Calculations on monoclinic Ho(OH)2Cl in P2_1/m with r2SCAN+rVV10 yield a stiffness coefficient c11 of 118 GPa, a stiffness coefficient c12 of 52.5 GPa, a stiffness coefficient c13 of 19.5 GPa, a stiffness coefficient c22 of 167 GPa, a stiffness coefficient c23 of 47.2 GPa and a stiffness coefficient c33 of 101 GPa.

With r²SCAN, we obtain for orthorhombic ScPdAs in Pnma a stiffness coefficient c44 of 57.2 GPa, a stiffness coefficient c55 of 60.0 GPa and a stiffness coefficient c66 of 72.0 GPa.